{"compound": "La2MgO4", "space_group": "Cmce", "method": "HSE06", "unit-cell parameter a [Å]": 5.503, "lattice constant b [Å]": 12.41, "unit-cell parameter c [Å]": 5.612, "ρ [g/cm3]": 6.345, "average nearest-neighbor distance ⟨dNN⟩ [Å]": 2.150}
{"compound": "Au3Nb2", "space_group": "Immm", "method": "r2SCAN", "electronic DOS in a window of about ±0.2 eV centered on the Fermi energy [states/eV per atom]": 0.653}
{"compound": "V2W", "space_group": "I4/mmm", "system": "same cell size and shape as Nb2W", "method": "LDA", "electronic DOS in a window of about ±0.2 eV centered on the Fermi energy [states/eV per atom]": 1.430, "average Fermi velocity [10⁵ m/s]": 3.189}
{"compound": "CCo2RuSc", "space_group": "P4/mmm", "system": "(001) in-plane biaxial strain of +2%, no out-of-plane cell relaxation", "method": "PBEsol", "remark": "without LO-TO splitting", "highest phonon wavenumber at q = 0 (without LO–TO splitting) [1/cm]": 581}
{"compound": "Zr2RuRh", "space_group": "Fm-3m", "method": "HSE06", "calculated energy gap [eV]": 0.00}
{"compound": "MgTe", "space_group": "R3m", "method": "PBEsol", "G_Hill [GPa]": 11.37, "VRH Young's modulus [GPa]": 30.90, "energy relative to zinc blende [meV per atom]": -0.73, "VRH Poisson's ratio": 0.359, "polycrystalline longitudinal sound velocity [km s⁻¹]": 3.699}
{"compound": "Al3Bi2GaSb2", "space_group": "Fmm2", "system": "[010] axis strained uniaxially by -1%", "method": "PET-OMat-S (machine-learned potential)", "E(ε) − E(0) [meV per atom]": 0.703, "tension-positive uniaxial stress [GPa]": -0.702}
{"compound": "CdPdRhZn", "space_group": "F-43m", "method": "r²SCAN+rVV10", "formation enthalpy [eV atom⁻¹]": -0.38}
{"compound": "Bi2Ti4O11", "space_group": "C2/m", "system": "+1% uniaxial strain along [010], other dimensions held", "method": "r2SCAN", "remark": "without LO-TO splitting", "highest phonon wavenumber at q = 0 (without LO–TO splitting) [1/cm]": 890}
{"compound": "HO2Rh", "space_group": "Pmn2_1", "method": "LDA", "formation enthalpy [eV atom⁻¹]": -1.09}
{"compound": "LaCuSe2", "space_group": "R-3m", "method": "PBEsol", "formation enthalpy [eV atom⁻¹]": -1.08}
{"compound": "Hf2LuNbO8", "space_group": "I-4", "method": "HSE06+BSE", "remark": "doubtful", "binding energy of the lowest Q = 0 exciton [eV]": 0.669, "lowest dipole-allowed exciton energy [eV]": 4.425, "refractive index at λ = 589 nm from the Bethe–Salpeter equation": 2.262}
{"compound": "Au4In3Sn", "space_group": "Im-3m", "method": "PBEsol", "electronic DOS in a window of about ±0.2 eV centered on the Fermi energy [states/eV per atom]": 0.385, "elastic modulus C11 [GPa]": 79.76, "elastic modulus C12 [GPa]": 90.37, "elastic modulus C44 [GPa]": -8.76}
{"compound": "GeInLa2", "space_group": "P4/mmm", "method": "r2SCAN", "remark": "without LO-TO splitting", "highest phonon wavenumber at q = 0 (without LO–TO splitting) [1/cm]": 144}
{"compound": "Al2AsIn3N4", "space_group": "R3m", "method": "HSE06", "mean atomic volume [Å^3/atom]": 15.6}
{"compound": "AlAsGaP", "space_group": "R3m", "system": "uniaxial [0001] strain of -3%, laterally clamped", "method": "HSE06", "remark": "without LO-TO splitting", "highest phonon wavenumber at q = 0 (without LO–TO splitting) [1/cm]": 457}